First-principles data

Compound & Space group & Case & Theory & Density of states within about 0.4 eV of the Fermi level [states/eV per atom] \\
\hline
ordered Ba$_{0.5}$Sr$_{0.5}$Al$_2$ & F-43m & neutral antisite strontium on the barium sublattice (SrBa), 24-atom cell & DFT (PBEsol) & 0.510 \\
Ga3B5N7As & R3m & Be substituting for B (site 3 of 5), 20% Be & r2SCAN+D3(BJ) & 0.145 \\